one O atom filling a single Si vacancy 3.0 Å beneath the Co/Si-terminated (100) facet of CoSi, O relaxes off the site / rev-vdW-DF2 (remark: this method missed its lab check on pure metals; the clean slab may be magnetic) / ΔE for host + H$_{2}$O(g) → host with O replacing one Si + H$_{2}$(g) + Si(s) 3.35 eV
freestanding (100)-oriented ZrO$_{2}$ thin film 8 cation layers thick, cut from the ferroelectric orthorhombic Pca2_1 phase, polar axis c, with 2 H2O taken up on each face per 26 Å² cell / r2SCAN+rVV10 (remark: not checked against measurements) / bulk-normalized polar displacement at the slab center (component along the bulk polarization) 97 % / size of the in-plane polar shift between the cation and anion sublattices in the middle of the film 0.282 Å / unsigned cation–anion polar displacement along the film normal at mid-thickness 0.000 Å